Ti₂CN (001) surface in P4/mmm, top layer TiC, then TiN
functional: r2SCAN
work function: 3.94 eV